Calculated properties

1. model SiOCH: methylated a-SiO2, 2.8 Si-CH3 nm⁻², 1.4 OH nm⁻², acetone adsorbed, 1.45 nm² cell, gas at 10 Pa: transition-state theory on ωB97M-V//r2SCAN+rVV10 (remark: not checked against measurements; one patch of a glass that a learned potential made; the slab may have a lower form) log10 of the equilibrium fractional coverage by the intact molecule, ignoring reactions (250 °C) -5.3
2. amorphous Si3N4 with 4.3 NH2 and 4.3 NH per nm², Mo(CO)6 adsorbed on a full inhibitor layer of methanesulfonic acid (bound by MeSO3H + NH2* → CH3SO3* + NH3; 3.4 per nm²), 1.16 nm² cell, gas at 10 Pa: transition-state theory on r2SCAN+rVV10 (remark: not checked against measurements; one patch of a glass that a learned potential made; the slab has a lower form; with estimated vibrations) log10 of the equilibrium fractional coverage by the intact molecule, ignoring reactions (250 °C) -6.9